| crystal | symmetry | case | functional | remark | result |
|---|---|---|---|---|---|
| monoclinic LiLaCaS₃ | C2/m, #12 | - | r²SCAN | - | harmonic average of the effective mass of holes over crystal directions 1.441 m0 |
| tetragonal Ag₂SrS₂ | I4₁/amd, #141 | uniaxial strain ∥ [110]: -1% | PBEsol | - | strain energy per atom 0.244 meV atom⁻¹; longitudinal stress in uniaxial tension (+) or compression (−) -0.342 GPa |
| rock-salt niobium monocarbide | Fm3̄m, #225 | uniaxial strain ∥ [111]: +2.25% | PET-MAD-S 1.6 (machine-learned potential) | - | lowest zone-centre optic mode frequency (negative when imaginary) 419.3 cm⁻¹ |
| tetragonal Cu₂NbTiSi₄ | P4mm, #99 | - | PBEsol | without LO-TO splitting | highest Γ-point phonon frequency 385 cm⁻¹ |
| monoclinic Cu₂Pt₂AsPS₄ | Cm, #8 | - | r²SCAN | - | lowest zone-centre optic mode frequency (negative when imaginary) 84.70 cm⁻¹ |
| tetragonal AlAgGeSe₄ | I4̄, #82 | - | MACE-MPA-0 (machine-learned potential) | - | Hill-averaged shear modulus G_H 15.46 GPa; modulus of elasticity (Hill average) 39.70 GPa; C11 42.85 GPa; C12 20.01 GPa; C13 26.95 GPa; C33 43.64 GPa |
| monoclinic NiPSe₃ (nickel phosphorus triselenide) | C2/m, #12 | under biaxial strain of +3.6% in the (001) plane, other dimensions fixed | r2SCAN+rVV10 | not the ground state; without LO-TO splitting | highest Γ-point phonon frequency 506 cm⁻¹ |
| monoclinic Zn₂Ag₄CaSr₅ | C2/m, #12 | - | SevenNet-0 (machine-learned potential) | - | average volume per atom 29.8 Å3/atom |
| tetragonal Al₂GaAs₃ | I4̄m2, #119 | at 1 GPa | PBEsol | - | average volume per atom 22.7 Å3/atom |
| tetragonal SnAg₂BeS₄ | I4̄2m, #121 | - | MS0 | - | average volume per atom 21.1 Å3/atom |
| rhombohedral GaIn₃PSb₃ | R3m, #160 | at 1 GPa | r²SCAN | - | average volume per atom 30.6 Å3/atom |
| tetragonal Zn₄CuIr | P4/mmm, #123 | - | PBEsol | - | bulk elastic modulus 101 GPa |